DFT results

calcium metagermanate wollastonite (P-1), Pb substituting for Ge (site 3 of 3), 1 out of 6 by r2SCAN+rVV10 → substitution energy 3.58 eV
Cu3Zr (P6_3/mmc), (10-10) surface, thickness t = 9.7 Å by r²SCAN → surface energy 1.53 J/m²
LuFe4Cu3O12 (Im-3), neutral Fe vacancy, 40-atom cell, from the pure elements by GGA-PBEsol (remark: doubtful) → formation energy 3.42 eV
IrPdSi2 (P21/m) by LDA → density of states within about 0.2 eV of the Fermi level 0.232 states/eV per atom
Rh3Si (I4/mcm) by r²SCAN → lattice constant a 5.176 Å, lattice constant c 7.959 Å
ScBa2O4 (I4/mmm), (001) surface, thickness t = 13.2 Å by HSE06 → work function 4.81 eV
Al2Ir2La (P4/nmm), (100) surface, thickness t = 6.4 Å by r²SCAN → work function 4.00 eV
CoBa2N2, (001)-oriented film, ~13 Å thick, indexed on the ordered crystal's axes, outermost N replaced by O by PBEsol+DMFT → largest lasting moment of a d shell in the paramagnet 1.929 μB, largest instantaneous moment of a d shell 2.093 μB
Lu2SiO5 (lutetium oxyorthosilicate) (P2_1/c), W substituting for Lu (site 2 of 2), 1 out of 8 by GGA-PBEsol → net spin moment of the cell 3 μB
Mo2VTi2 (R-3m), (0001) surface, thickness t = 4.5 Å by HSEsol → density of states within about 0.2 eV of the Fermi level 0.712 states/eV per atom
Cu2SiS3 (Cmc2_1), (110) surface, thickness t = 5.4 Å by r²SCAN → surface energy 0.40 J/m²
NpH3 (neptunium trihydride) (P-3m1) by r²SCAN → density of states within about 0.4 eV of the Fermi level 0.361 states/eV per atom, largest spin moment on one atom 3.533 μB